According to PBEsol, Si5C2Ge2Sn (R3m) has a heat of formation of 0.4 eV per atom.

According to HSE06, ScYCSe (P-6m2) has a heat of formation of -1.4 eV per atom.